Calculated properties

formula, system, theory, remark, indium-115 quadrupolar coupling C_Q [MHz], quadrupolar asymmetry parameter ηQ
a-InGaZnO4 model prepared by cooling at 3 K/ps, "In atom (bonded to 6 O at 2.09 to 2.29 Å) (the lower in coupling of 2 such), defect-free quenched configuration #8", r2SCAN meta-GGA, "such values missed their lab check, which had only other elements; a learned potential made the glass", -241, 0.29